Computed values

At the HSE level, a ZnAu₂Mn(110) slab in Fm3̄m (8.9 Å film) (remark: doubtful) shows a DOS spin polarization near E_F of -3.96 %.
At the GGA-PBEsol level, Cu-site Co (CoCu) (site 1 of 2) in Cu₂NiPt in I4̄m2 (6.25% Co) shows a DOS spin polarization near E_F of -21.31 % and a maximum atom-resolved spin moment of 1.777 μB.